amorphous HfO2 with 6.7 OH per nm², O atom (bonded to 2 H, and to Hf of the surface; donating an H bond to O) of intact adsorbed H2O, coverage 0.84 per nm² / HSE06 ΔSCF on r²SCAN+rVV10 geometries (remark: its lab check passed, but had no case like this; one small patch, and a learned potential made the glass) / O 1s BE (vs. E_vac of the adsorbate-free surface, one-point calibration to experiment) 537.89 eV / E_B(O 1s) − E_B(substrate O 1s) 3.54 eV
amorphous Al₂O₃ surface at a coverage of 7.2 OH per nm², surface O atom (bonded to 3 Al; accepting an H bond from O; 2.9 Å below the adsorbate-free surface's top heavy atom) beside intact adsorbed WOCl4, coverage 0.90 × 10¹⁴ cm⁻² / PBEsol ΔSCF on r²SCAN+rVV10 geometries (remark: its lab check passed, but had no case like this; one small patch, and a learned potential made the glass; the surface is metastable, as it has a lower form; a bond of the surface opens) / O 1s BE (vs. E_vac of the adsorbate-free surface, one-point calibration to experiment) 535.91 eV / E_B(O 1s) − E_B(substrate O 1s) -0.13 eV
(101) surface of α-cristobalite SiO₂ with a single-silanol density of 4.9 nm⁻², surface O atom (bonded to H and Si, and to Ti of the adsorbate; level with the adsorbate-free surface's top heavy atom) beside intact adsorbed TiI4, coverage 0.61 × 10¹⁴ cm⁻² / r²SCAN ΔSCF on r²SCAN+rVV10 geometries (remark: its lab check passed, but had no case like this) / O 1s BE (vs. E_vac of the adsorbate-free surface, one-point calibration to experiment) 538.82 eV / E_B(O 1s) − E_B(substrate O 1s) 0.85 eV / initial-state O 1s chemical shift referenced to the substrate signal 1.09 eV / final-state (screening) contribution to the O 1s binding energy shift from the substrate line -0.24 eV